First-principles data

| formula | space group | system | theory | remark | result |
|---|---|---|---|---|---|
| exchange reaction Co(CH2CHCH2)(CO)3(g) + SiH2Cl2(g) → CoCl(CO)3(g) + SiH2ClCH2CHCH2(g) | - | - | transition-state theory with Eckart tunneling on PBE0-D3(BJ)//ωB97X-D3(BJ) | not checked against measurements; needs a change of spin, so may be far slower | log10(k∞/cm³ molecule⁻¹ s⁻¹) at 100 °C on the triplet surface -29.9; log10(k∞/cm³ molecule⁻¹ s⁻¹) at 200 °C on the triplet surface -26.4; log10(k∞/cm³ molecule⁻¹ s⁻¹) at 300 °C on the triplet surface -24.1; log10(k∞/cm³ molecule⁻¹ s⁻¹) at 400 °C on the triplet surface -22.4 |
| amorphous In-Zn oxide (In:Zn = 5:1) | - | In atom (neighbours O at 2.11, 2.21, 2.22, 2.23 and 2.30 Å; H at 1.87 Å; nearest metal Zn at 3.08 Å; 1.87 Å from the defect) at interstitial H (charge -1; as H on metal; nearest metals In at 1.9 Å, In at 1.9 Å, Zn at 2.8 Å, Zn at 2.9 Å and In at 3.1 Å) | LAK on r2SCAN geometries | such values missed their lab check, which had only other elements; a learned potential made the glass; usually not the lowest form at this charge; includes a lasting rearrangement of the glass | C_Q(¹¹⁵In) -178 MHz; electric-field-gradient (EFG) asymmetry η 0.40 |
| NbAu2 | P6/mmm | monocrystalline with (10-11) top facet, current flow in the plane of that facet and normal to [-12-10], zero surface specularity | PBEsol + a Boltzmann size-effect model | not checked against measurements; its bulk resistivity comes from a calculation that missed its lab check; the phonons aren't converged; the lattice has imaginary phonons at 295 K in one or more functionals | resistivity of a 5 nm wide square wire at 295 K 70.8 μΩ·cm; resistivity of a 10 nm wide square wire at 295 K 44.4 μΩ·cm; resistivity of a 20 nm wide square wire at 295 K 31.3 μΩ·cm |
| PH3 adsorbed on the Co (0001) facet | - | - | detailed balance with unit sticking on RPBE//rev-vdW-DF2 | the same calculation in rev-vdW-DF2 missed its lab check on binding energies; some starts fell apart, so it may be short-lived | log₁₀ of the desorption rate coefficient in s⁻¹ at 200 °C 8.2; log₁₀ of the desorption rate coefficient in s⁻¹ at 300 °C 9.4; log₁₀ of the desorption rate coefficient in s⁻¹ at 400 °C 10.2 |
| amorphous InGaZnO4 (quenching rate = 270 K/ps) with one O atom replaced by Cl | - | O site coordinated by one Ga (1.83 Å), one Zn (2.02 Å) and two In (2.14, 2.21 Å) in the pristine host | HSE06 | a learned potential made the glass; not checked against measurements; one site in one model; includes a lasting rearrangement of the glass | (−1/+1) level's depth below the conduction band minimum -0.37 eV |
| formation of [Sn(OH)6]²⁻(aq) and H⁺(aq) from [Sn(OH)5(H2O)]⁻(aq) | - | - | PBE0-D3(BJ)/SMD//B3LYP-D4 with no outer waters and a literature proton hydration energy | the same calculation in ωB97M-V/SMD missed its lab check; the method's mean absolute error on like measurements is 4.1 log units | pK_a at 25 °C 13.2 |
| gallium zinc oxide (amorphous, 1 Ga per 2 Zn) | - | Zn atom (neighbours O at 1.93, 1.95, 1.98 and 2.16 Å; H at 1.85 Å; nearest metal Zn at 2.77 Å; 1.85 Å from the defect) at interstitial H (charge 0; as H on metal; nearest metals Zn at 1.9 Å, Zn at 1.9 Å, Zn at 2.8 Å, Ga at 2.9 Å and Ga at 3.4 Å) | HSE06 on r2SCAN geometries | a learned potential made the glass; the structure isn't a minimum in HSE06; the isotropic part lacks core polarization; this form is never the stable one in HSE06 | isotropic part of the ⁶⁷Zn hyperfine interaction -49.7 MHz; principal ⁶⁷Zn hyperfine coupling constant of smallest magnitude -36.9 MHz; ⁶⁷Zn hyperfine coupling Ayy (intermediate-magnitude principal value) -50.4 MHz; principal ⁶⁷Zn HFCC (largest in magnitude) -61.7 MHz |
| CH2CHC(a) → CHCHC(a) + H(a) on the Si-terminated (112) face of the tetragonal polymorph of MoSi2 | - | - | r2SCAN+rVV10//rev-vdW-DF2 | the same calculation in rev-vdW-DF2 missed its lab check | activation barrier relative to the adsorbed reactant 1.71 eV |